Q: What does transition-state theory on r2SCAN+rVV10 give for the reaction O-H* + Mo(NtBu)2(NMe2)2 → O-Mo(NtBu)(NHtBu)(NMe2)2* (Mo(NtBu)2(NMe2)2 = bis(tert-butylimido)bis(dimethylamido)molybdenum) on methylated amorphous SiO2 with 2.8 × 10¹⁴ Si-CH3/cm² and 1.4 × 10¹⁴ OH/cm² (SiOCH model) (1.45 nm² surface unit cell, gas-phase pressure of 10 Pa) (remark: this method missed its lab check on sticking probabilities; one patch of a glass that a learned potential made; the slab may have a lower form; with estimated vibrations)?
A: The lg(A/s⁻¹) for the forward reaction of the adsorbed reactant, T = 250 °C is 11.9 and the log10(k/s⁻¹) from the adsorbed state at 250 °C is 8.6.

Task: estimate the HSE06//r2SCAN+rVV10 result for the reaction H(surface) + 1/2 Cl2(g) → Cl(surface) + 1/2 H2(g) on Si0.5Ge0.5(100)-(2×1), with one H on each dimer atom, after replacing 3.3 H per nm² by Cl (1.23 nm² cell) (remark: r2SCAN+rVV10 missed its lab check on metals; one random arrangement of the alloy).
Answer: avg. reaction energy, zero to current coverage -1.64 eV

Q: What does HSE06 give for oxygen vacancy with incorporated hydrogen near the interface of amorphous SiO2 on amorphous InGaZnO4, model 2 (d_int = 0.5 Å (in a-InGaZnO4, from interface #1)) (remark: one site in one model; includes a wider rearrangement of the stack; a lower structure may be missing; the passivant doesn't stay bonded at the defect; not checked against measurements)?
A: The defect passivation energy, H2 molecule reference, mid-gap Fermi level of amorphous InGaZnO4 (negative = energy released) is -1.59 eV.

Task: estimate the transition-state theory on rev-vdW-DF2//r2SCAN+rVV10 result for the reaction [C5H7O2]* + HfCp2Cl2 → Cl* + [C5H7O2]Hf(C5H5)2Cl (HfCp2Cl2 = dichlorobis(cyclopentadienyl)hafnium) at a full inhibitor layer of acetylacetone (enol) (bound by Hacac + NH2* → C5H7O2* + NH3; 3.4 per nm²), less one molecule per cell, on amorphous Si3N4 film surface with NH2 and NH site densities of 4.3 and 4.3 nm⁻², respectively (1.16 nm² surface unit cell, gas-phase pressure of 10 Pa) (remark: not checked against measurements; a higher saddle may lie on the way; from a constrained structure, not a true saddle; its edge-sharing tetrahedra may be unusually reactive; one patch of a glass that a learned potential made; the slab has a lower form; with estimated vibrations).
Answer: log10(k/s⁻¹) from the adsorbed state at 250 °C -24.5

Task: estimate the r²SCAN result for an In atom (neighbours O at 2.14, 2.18, 2.18, 2.24 and 2.36 Å; H at 1.89 Å; nearest metal Zn at 3.14 Å; 1.89 Å from the defect) at interstitial H (charge -1; as H on metal; nearest metals In at 1.9 Å, Zn at 2.0 Å, In at 2.0 Å, Ga at 3.2 Å and In at 3.5 Å) in amorphous In-Ga-Zn oxide (In:Ga:Zn = 4:1:1) (remark: such values missed their lab check, which had only other elements; a learned potential made the glass; usually not the lowest form at this charge).
Answer: ¹¹⁵In NMR quadrupolar coupling parameter C_Q -183 MHz and quadrupolar asymmetry 0.84

Q: What does CCSD(T)//PBE0-D3(BJ) give for the gas-phase reaction HfI → Hf + I (remark: not checked against measurements; spin-orbit coupling is treated only roughly)?
A: The enthalpy of bond dissociation at 298 K is 313.0 kJ/mol.

Task: estimate the HSE06 result for Fe on Ga's site in beta-Ga2O3 in C2/m (charge 0, spin 5/2, on the Ga site with 6 O at a mean 2.00 Å, about Cs symmetry, nucleus: Fe with 6 O at 1.96 to 2.12 Å, part of the defect and with the most spin) (remark: transition-metal guests' couplings missed their lab check; the orbital term is left out, and may be large).
Answer: principal value of A(⁵⁷Fe) closest to zero -20.7 MHz, principal component of the ⁵⁷Fe hyperfine tensor (second largest in magnitude) -20.9 MHz, largest-magnitude principal component of A(⁵⁷Fe) -20.9 MHz and ⁵⁷Fe Fermi contact hyperfine term due to core spin polarization -30.0 MHz

Task: estimate the r2SCAN on r2SCAN+rVV10 geometries result for the adsorbed product of the step O-Zr(NEtMe)3* + H2O → O-Zr(NEtMe)2(OH)* + HNEtMe (earlier: Zr(NEtMe)4 binds at O-H and loses NEtMe as HNEtMe) on a-InGaZnO4 with OH coverage of 6.9 nm⁻² (adsorption density 0.86 nm⁻²) (remark: one small patch, and a learned potential made the glass; the surface is metastable, as it has a lower form; the product may have lower forms).
Answer: vacuum-level shift upon adsorption (vs. the adsorbate-free surface) -0.38 eV

Q: What does HSE06 give for a P-for-S substitution (PS) in hawleyite (cadmium sulphide) (remark: a charge may not be stable; not checked against measurements)?
A: The (2+/+) charge transition level above the VBM is 0.43 eV, the (2+/+) charge transition level below the CBM is 1.68 eV, the (+/0) charge transition level above the VBM is 0.61 eV, the (+/0) charge transition level below the CBM is 1.50 eV, the (0/-) charge transition level above the VBM is 0.83 eV and the (0/-) charge transition level below the CBM is 1.28 eV.
Experimentally, CdS (P63mc) has a defect level above the valence band of 120 meV (for P, acceptor, shallower of two levels) and a defect level above the valence band of 600 meV (for P, acceptor, deeper of two listed levels).

Q: What does r2SCAN with HSE06 band edges give for a Ge-for-Ta substitution (GeTa) in B-tantala in C2/c (remark: a charge may not be stable; a further charge may be stable; this method missed its lab check)?
A: The minimum stable charge state is -3 e.

Q: What does DD-r2SCAN give for Ca on Ga's site in wurtzite GaN in P63mc (in its lowest form at each charge) (remark: not checked against measurements)?
A: The relaxation volume ΔV_rel of the +1 charge state, Fermi energy at the valence band edge is 12.2 Å^3, the defect relaxation volume in charge state +1 at E_F = E_CBM is 18.2 Å^3, the formation energy shift per percent of tensile biaxial (001) strain, q = +1, at E_F = E_V is -293 meV/%, the rate of change of the formation energy with uniaxial-stress tensile strain along [100], q = +1, Fermi energy at the valence band edge, lowest value over orientations is -99 meV/% and the maximum strain derivative of the defect formation energy over orientations, uniaxial tension along [100], charge state +1, Fermi level at the VBM is -97 meV/%.

Q: What does r2SCAN-D4/SMD//B3LYP-D4 give for the aqueous cleavage of the Si-O bond of Si(OH)-O at a corner of the prism Si6O9, on the edge between its two triangles, whose other corners bear H (a cluster model of SiO2) by HF with H3O⁺ (3 extra explicit H2O, [preassociated etchant] = 1 M, associative alternative to the lowest-energy path found) (remark: this method missed its lab check)?
A: The overall free-energy barrier ΔG‡ (25 °C, largest climb from the reactants or any earlier minimum) is 68.8 kJ/mol.

Task: estimate the CCSD(T)//ωB97X-D3(BJ) result for the reaction SeI4(g) → SeI3(g) + I(g) (remark: not checked against measurements).
Answer: 0 K bond dissociation energy 0.55 eV

Q: What does RPBE//rev-vdW-DF2 give for Mo(HCl)(NH)(ads) on β-Mo2N(001) (Mo/N-term.) (remark: the same calculation in rev-vdW-DF2 missed its lab check; some starts fell apart, so it may be short-lived)?
A: The ΔE_f [Mo(s), HCl(g), NH3(g), H2(g) reference] is 1.45 eV.

Q: What does scalar-relativistic r2SCAN give for an isolated pair of neutral Cd and Cs atoms (lowest electronic state found, positive if the Cs end is positive)?
A: The μ(R = 2.4 Å) is 7.64 D, the μ(R = 2.6 Å) is 7.86 D, the μ(R = 2.8 Å) is 8.15 D, the μ(R = 3 Å) is -0.38 D, the μ(R = 3.25 Å) is 0.36 D and the μ(R = 3.5 Å) is 0.97 D.

Task: estimate the ωB97M-V//ωB97X-D3(BJ) result for gaseous Ru(allyl)2(CO) (name: bis(allyl)(carbonyl)ruthenium).
Answer: proportion of C 2p character in the vertically ionised molecular orbital 77 %, proportion of Ru 4d character in the vertically ionised molecular orbital 11 %, proportion of O 2p character in the vertically ionised molecular orbital 7 % and r_rms (ionized orbital, vertical ionization) 2.2 Å

Q: What does harmonic transition-state theory on optB88-vdW//rev-vdW-DF2 give for the reaction C2H5* → C2H4* + H* on Si-terminated NiSi2(111) (remark: the same calculation in rev-vdW-DF2 missed its lab check on barriers)?
A: The lg(k_fwd/s⁻¹) at 200 °C is -4.0, the lg(k_fwd/s⁻¹) at 300 °C is -1.0, the lg(k_fwd/s⁻¹) at 400 °C is 1.1 and the log10 of the reverse reaction rate per site in s⁻¹ at unit coverages and 300 °C is 3.6.

Task: estimate the r²SCAN result for an O vacancy near the interface of a HfO2 and SiO2 bilayer on Si(001), HfO2 outermost (in a-HfO2, 1.1 Å from interface 2, the first SiO2–HfO2 interface, 3-fold Hf-coordinated site) (remark: one site in one model; not converged with the cell's size; a lower structure may be missing; the same calculation in HSE06 missed its lab check).
Answer: effective electron correlation energy, U_eff, of the defect in charge state +1 -0.01 eV

Task: estimate the ωB97X-D3(BJ) result for gaseous InI3⁻ (doublet, anion of: indium triiodide).
Answer: charge on the In atom from Hirshfeld population analysis (HPA) 0.13 e, Hirshfeld charge on each I atom -0.38 e, In Hirshfeld spin population 0.58 and Hirshfeld spin population on each I atom 0.14

Task: estimate the PBE0-D3(BJ)//ωB97X-D3(BJ) result for the gas-phase dissociative ionization e⁻ + ZrCl3(OCH2CF3) → ZrCl3 + OCH2CF3⁺ (rearranged) + 2 e⁻ (remark: not checked against measurements).
Answer: thermochemical threshold E_th(0 K) 12.78 eV

Task: estimate the r2SCAN+rVV10 result for a 5-layer stack of WSe2 in AbA CaC AbA BaB AbA stacking (bottom-up stacking notation, uppercase anions) (remark: not checked against measurements).
Answer: valence band maximum at the Γ point with respect to the top-surface vacuum level -5.078 eV, share of the VBM partial charge density in layer 1 from the bottom 4 %, share of the VBM partial charge density in layer 2 from the bottom 19 %, share of the VBM partial charge density in layer 3 from the bottom 38 %, share of the VBM partial charge density in layer 4 from the bottom 32 % and share of the VBM partial charge density in layer 5 from the bottom 7 %

Q: What does ωB97M-V/SMD//B3LYP-D4 give for the aqueous cleavage of the In-N bond of In(OH)2(H2O)-NHIn(OH)2(H2O) (a cluster model of InN) by acid hydrolysis with H3O⁺ (3 further explicit waters, etchant at 1 mol/L, hydrolysis) (remark: this method missed its lab check; includes the metal's uptake of water; the metal may hold too few waters; forms with a further bridge, which can be much lower, were left out)?
A: The ΔE_elec of the reactant complex vs. separated reactants is -156.0 kJ/mol, the electronic energy of the transition state relative to the separated reactants (In-N breaks and 2 H transfers) is -78.9 kJ/mol and the electronic energy of the post-reaction complex with respect to the separated reactants is -149.1 kJ/mol.

Task: estimate the ωB97M-V//ωB97X-D3(BJ) result for the gas-phase dissociation SeMe(NHMe)⁻ (in loosely held pieces) → SeMe⁻ + NHMe (remark: not checked against measurements; the ion is at best metastable).
Answer: dissociation energy D_0 0.47 eV

Q: What does B3LYP-D4/C-PCM give for the first transition state in the aqueous oxidation of the Si-Si bond of SiH2(OH)-SiH(SiH3)2 (a cluster model of silicon) by HO2⁻ (3 further explicit waters, etchant at 1 mol/L, multistep oxidation; at this point: Si-O forms)?
A: The internuclear distance of the scissile Si–Si bond to the leaving group is 2.345 Å, the abs(ν_imag) is 88 cm-1, the length of the forming Si–O bond is 2.334 Å and the entering group–reaction centre–leaving group angle is 81 degrees.

Q: What does r2SCAN+rVV10 on rescaled rev-vdW-DF2 geometries give for a single silver solute atom on a substitutional site 4.6 Å below the (10-10) surface of ruthenium (remark: the same calculation in rev-vdW-DF2 missed its lab check on pure metals)?
A: The E_sub (Ag replacing Ru, solid Ag and Ru as references) is 1.81 eV.

Q: What does ωB97X-D3(BJ) give for the reactant complex of the gas-phase protolysis InF3 + N2H4 → In(NH2NH)F2 + HF (singlet)?
A: The r(In–F) of the scissile bond is 1.96 Å, the In-F MBO (bond broken on reaction) is 0.77, the r(H–N) of the scissile bond is 1.02 Å, the H-N MBO (bond broken on reaction) is 0.97, the In-N internuclear distance for the bond formed in going from reactants to products is 2.26 Å and the Mayer bond order (MBO) of the In–N bond created during the reaction is 0.48.

Task: estimate the r2SCAN+rVV10 result for NH3 on NH-terminated θ-TaN(0001), a complete NH layer occupying the next N sites (non-dissociative adsorption, θ = 1.12 nm⁻²) (remark: an idealized termination).
Answer: deformation energy of the surface 0.02 eV, adsorbate strain energy (distortion/interaction analysis) 0.00 eV, interaction energy (E_int) of the distorted fragments, adsorbate and surface -0.25 eV, non-local van der Waals contribution to the adsorption energy -0.11 eV, zero-point vibrational energy difference upon adsorption 0.05 eV and highest-frequency harmonic mode of the adsorbate 3582 cm-1

Q: What does RPBE ΔSCF on r2SCAN+rVV10 geometries give for an N atom (in C2CoNO3; bonded to O and Co) of reacted Co(CO)3(NO) (split into C2CoNO3 (on Co and Si) and CO (on Co)) on adsorbate-free (111) surface of CoSi2 with Si/Co/Si as its top three atomic layers (adsorption density 0.91 nm⁻²) (remark: not checked against measurements; other products may be lower)?
A: The N 1s CLS with the bare substrate's work function added, vs. gaseous Co(CO)3(NO) (N site bonded to O and Co) is -2.87 eV.

Task: estimate the rev-vdW-DF2//r2SCAN+rVV10 result for initially bare monoclinic ZrO2(-111), after adsorbing 0.8 HBr per nm² (1.33 nm² cell).
Answer: vacuum level offset between the modified and unmodified surfaces (modified minus unmodified), referenced to the bulk-like region of the slab 0.16 eV

Task: estimate the PBEsol on rescaled r2SCAN geometries result for a free-standing 3.09 nm thick (10-10) film of Os in P63/mmc (26 atomic layers, both faces Os-terminated and cut 0.79 Å above the next layer, 300 K, current along [0001]) (remark: not checked against measurements; functionals differ widely on its moments).
Answer: ballistic conductance per unit width G/W 39.5 G₀/nm, area-specific ballistic conductance G_bal/A 0.994 ×10¹⁵ S/m², specific ballistic conductance (G/A) divided by its bulk value 0.688 and σ/σ_bulk in the constant relaxation time approximation with τ = τ_bulk 0.519

Q: What does HSE06 give for migration of the Ge_Al–V_Al pair in 2H-aluminum nitride (path: the lowest for long-range travel within one plane, charge -2) (remark: a rival form or path lies close; not checked against measurements)?
A: The migration volume ΔV_m = ∂E_m/∂P is -1.6 Å^3, the dE_m/dε for in-plane biaxial strain, (001) plane (ε > 0 in tension) is 89 meV/%, the min. dE_m/dε over orientations (uniaxial stress ∥ [100], tensile ε > 0) is -25 meV/% and the (∂E_m/∂ε)_max over orientations, uniaxial stress along [100], tension positive is 145 meV/%.

Task: estimate the r²SCAN result for an Rh atom occupying an Ta site in amorphous Ta36Si14N50 (site-averaged) (remark: not checked against measurements; a learned potential made the glass; only 1 site gave a value; sites were chosen for an easy hop of the host's atom).
Answer: ΔE‡ for the hop into a neighboring Ta vacancy 1.56 eV